First-principles data

| Formula | Space group | Functional | I 5p electron count per atom (filled states) | Centroid of the occupied I 5p PDOS (E_VBM = 0) [eV] |
|---|---|---|---|---|
| I2 Nb1 Te2 | #12 | r²SCAN+rVV10 | 5.2 | -2.74 |